r2SCAN ΔSCF on r2SCAN+rVV10 geometries run on clean (010) face of orthorhombic NiSi (Pnma, shortest axis b), surface Si atom (bonded to 4 Ni and Si, and to C of the adsorbate; level with the adsorbate-free surface's top heavy atom) beside intact adsorbed HCOOH, coverage 0.89 per nm² (remark: its lab check passed, but had no case like this; the thin slab distorts; the surface is metastable, as it has a lower form) finished: Si 2p3/2 binding energy (referenced to the Fermi level, calibrated to one measured line) = 99.20 eV, ΔBE(Si 2p3/2) vs. the substrate peak = -0.37 eV, Si 2p3/2 initial-state shift vs. the substrate line = -0.36 eV, Si 2p3/2 final-state shift vs. the substrate line = -0.01 eV
r2SCAN ΔSCF on r2SCAN+rVV10 geometries run on (0001) surface of β-Si₃N₄ with NH₂ and NH coverages of 6.0 and 6.0 nm⁻², Si atom (bonded to 4 F, and to N of the surface) of intact adsorbed SiF4, coverage 0.67 per nm² (remark: its lab check passed, but had no case like this) finished: Si 2p3/2 BE (vs. E_vac of the adsorbate-free surface, one-point calibration to experiment) = 107.74 eV, ΔBE(Si 2p3/2) vs. the substrate peak = 3.07 eV, Si 2p3/2 initial-state shift vs. the substrate line = 1.76 eV, Si 2p3/2 final-state shift vs. the substrate line = 1.31 eV